Ti4IrAg (P4/mmm) was studied in GGA-PBEsol, where its near-Fermi-level density of states (DOS, window half-width ≈ 0.2 eV) equals 0.533 states/eV per atom, its GH equals 72.99 GPa, its aggregate Young's modulus Y (VRH) equals 188.8 GPa, its single-crystal elastic constant C11 equals 267.6 GPa, its single-crystal elastic constant C12 equals 91.17 GPa and its single-crystal elastic constant C13 equals 122.5 GPa.
Within BEEF-vdW, trigonal HfW2C3 (P-3m1) (in the HfNb2C3 lattice) is found to have a near-Fermi-level density of states (DOS, window half-width ≈ 0.2 eV) of 0.496 states/eV per atom.
Within HSE, PtCu (P4/mmm) is found to have a near-Fermi-level density of states (DOS, window half-width ≈ 0.2 eV) of 0.444 states/eV per atom and a mean magnitude of the group velocity on the Fermi surface of 7.125 10⁵ m/s.
Within LDA (VWN), monoclinic VP4 (C2/c) (-2.4% equibiaxial strain in (100)) is found to have a near-Fermi-level density of states (DOS, window half-width ≈ 0.2 eV) of 0.446 states/eV per atom.
TaZn5 (P-62m) (on the lattice of TaAu5) was studied in r²SCAN+SOC, where its near-Fermi-level density of states (DOS, window half-width ≈ 0.2 eV) equals 0.786 states/eV per atom.
cubic TaNi5 (F-43m) (+2.4% [111] uniaxial strain) was studied in r²SCAN+rVV10, where its near-Fermi-level density of states (DOS, window half-width ≈ 0.2 eV) equals 0.715 states/eV per atom.
tetragonal Ba2N (P4/nmm) was studied in GGA-PBEsol (remark: doubtful), where its near-Fermi-level density of states (DOS, window half-width ≈ 0.2 eV) equals 0.572 states/eV per atom.
trigonal HfTaNb2C2 (P3m1) (in the TiTaNb2C2 lattice) was studied in HSE, where its near-Fermi-level density of states (DOS, window half-width ≈ 0.2 eV) equals 0.443 states/eV per atom.
orthorhombic HfTaNb (Imma) (in the HfTaW lattice) was studied in HSE, where its near-Fermi-level density of states (DOS, window half-width ≈ 0.2 eV) equals 1.448 states/eV per atom.
cubic W6PtGa (Pm-3) was studied in r²SCAN+SOC (remark: doubtful), where its near-Fermi-level density of states (DOS, window half-width ≈ 0.2 eV) equals 0.442 states/eV per atom.
AgInSb2 (Pmm2) was studied in LAK, where its near-Fermi-level density of states (DOS, window half-width ≈ 0.2 eV) equals 0.482 states/eV per atom and its mean magnitude of the group velocity on the Fermi surface equals 8.368 10⁵ m/s.
FePtP (P4/nmm) was studied in LAK, where its near-Fermi-level density of states (DOS, window half-width ≈ 0.2 eV) equals 0.652 states/eV per atom.
Within GGA-PBEsol, tetragonal Ti3Pt4 (I4/mmm) is found to have a near-Fermi-level density of states (DOS, window half-width ≈ 0.2 eV) of 0.781 states/eV per atom, a GH of 62.36 GPa, an aggregate Young's modulus Y (VRH) of 169.1 GPa, a single-crystal elastic constant C11 of 226.1 GPa, a single-crystal elastic constant C12 of 195.8 GPa and a single-crystal elastic constant C13 of 151.3 GPa.
Within r²SCAN, tetragonal Hf2RhAu3 (P4mm) is found to have a near-Fermi-level density of states (DOS, window half-width ≈ 0.2 eV) of 0.413 states/eV per atom.
Within r²SCAN, trigonal PdAuSn2 (P-3m1) is found to have a near-Fermi-level density of states (DOS, window half-width ≈ 0.2 eV) of 0.325 states/eV per atom, an unscreened plasma energy averaged over polarisation directions of 7.026 eV, an ωp (basal plane) of 7.339 eV, a c-axis unscreened plasma energy of 6.353 eV, a ρ × λ (directional average) of 11.47 10⁻¹⁶ Ω m² and an ab-plane ρ × λ of 10.88 10⁻¹⁶ Ω m².
orthorhombic TiTaN2 (Pmmn) (in the TiMoN2 lattice) was studied in GGA-PBEsol, where its near-Fermi-level density of states (DOS, window half-width ≈ 0.2 eV) equals 0.352 states/eV per atom.